Computed values

formula, space group, method, remark, result
orthorhombic La2Si3, "Imm2, no. 44", DFT-PBEsol, doubtful, ρ_0λ averaged over transport directions 61.16 10⁻¹⁶ Ω m²
trigonal CuAgZn, "P3m1, no. 156", DFT-PBEsol, -, ρ_0λ averaged over transport directions 8.243 10⁻¹⁶ Ω m²; ρλ figure of merit for basal-plane transport 8.419 10⁻¹⁶ Ω m²; ρλ along the c-axis 7.912 10⁻¹⁶ Ω m²; ν (Hill average) 0.362; v_L (polycrystal) 4.344 km s⁻¹; polycrystalline transverse sound velocity 2.018 km s⁻¹
tetragonal CuScY, "I4mm, no. 107", DFT-PBEsol, -, ρ_0λ averaged over transport directions 14.08 10⁻¹⁶ Ω m²; ρλ figure of merit for basal-plane transport 10.49 10⁻¹⁶ Ω m²; ρλ along the c-axis 44.37 10⁻¹⁶ Ω m²; ν (Hill average) 0.292; v_L (polycrystal) 4.580 km s⁻¹; polycrystalline transverse sound velocity 2.483 km s⁻¹
hexagonal CuAuZr, "P-6m2, no. 187", DFT-PBEsol, -, ρ_0λ averaged over transport directions 10.62 10⁻¹⁶ Ω m²; ρλ figure of merit for basal-plane transport 13.00 10⁻¹⁶ Ω m²; ρλ along the c-axis 7.781 10⁻¹⁶ Ω m²; ν (Hill average) 0.339; v_L (polycrystal) 4.341 km s⁻¹; polycrystalline transverse sound velocity 2.142 km s⁻¹